Relaxed structures from a DFT study of the aqueous cleavage of the Si-N bond of Si(NHSiH3)2(OH)-NHSiH3 (a cluster model of silicon nitride) by H3PO4; 3 further explicit waters

They can include metastable forms and fragments. Learned potentials proposed many of the starting structures.

An intermediate (22 H, 3 N, 8 O, 1 P and 4 Si atoms, singlet), relaxed in B3LYP-D4 in a continuum of water:
38
pbc="F F F"
O -0.063 1.502 0.722
Si -0.267 0.682 -0.713
N -0.695 2.529 -1.453
Si -1.789 3.538 -0.428
N -1.82 0.113 -1.214
Si -2.564 -1.392 -0.803
N 1.103 0.539 -1.794
Si 1.446 -0.911 -2.702
O 0.14 -2.932 1.561
P 0.752 -1.522 1.269
O 2.235 -1.906 0.91
O 0.648 -0.562 2.418
O 0.077 -0.955 -0.004
O 2.744 1.273 2.57
O -1.966 -3.023 3.074
O 3.394 0.276 0.07
H 0.121 0.935 1.5
H -1.055 2.443 -2.411
H -2.778 2.667 0.23
H -0.953 4.279 0.534
H -2.48 4.485 -1.334
H -2.39 0.704 -1.815
H -2.727 -1.576 0.661
H -1.871 -2.591 -1.336
H -3.925 -1.358 -1.404
H 1.327 1.372 -2.339
H 0.214 -1.636 -3.101
H 2.166 -0.488 -3.93
H 2.309 -1.857 -1.96
H 2.772 -1.112 0.565
H 0.193 3.035 -1.557
H -2.711 -2.617 2.599
H 2.028 0.602 2.652
H 3.407 1.019 3.229
H -2.249 -3.937 3.245
H 3.234 0.785 0.901
H 2.684 0.553 -0.554
H -0.692 -2.955 2.142

A reactant or product on its own (11 H, 2 N, 5 O, 1 P and 3 Si atoms, singlet), relaxed in B3LYP-D4 in a continuum of water:
22
pbc="F F F"
O 1.681 -2.161 0.3
P 1.643 -1.358 1.572
O 2.855 -1.23 2.417
O 0.457 -1.866 2.526
O 1.127 0.128 1.155
Si 0.728 0.926 -0.205
O 1.847 1.947 -0.77
N -0.814 1.565 0.006
Si -1.977 1.185 1.256
N 0.747 -0.367 -1.489
Si -0.856 -0.855 -2.234
H 1.163 -1.215 -0.992
H -0.387 -2.015 2.066
H 1.999 2.811 -0.354
H -1.083 2.324 -0.625
H -3.311 1.585 0.756
H -1.936 -0.271 1.521
H -1.69 1.909 2.519
H 1.422 -0.124 -2.231
H -0.534 -1.943 -3.177
H -1.687 -1.312 -1.108
H -1.393 0.339 -2.908
